First-principles data

At the r²SCAN level, rhombohedral NiIrTe6 [R-3] shows an atomic volume of 24.6 Å³ per atom. At the r2SCAN+rVV10 level, Rb2PaPu2S6 [C2/m] shows an atomic volume of 30.7 Å³ per atom. At the r²SCAN level, cubic TlPdCl3 [Pm-3m] shows an atomic volume of 24.1 Å³ per atom. According to r²SCAN, Rb2TcH9 [P-62m] has an atomic volume of 13.7 Å³ per atom.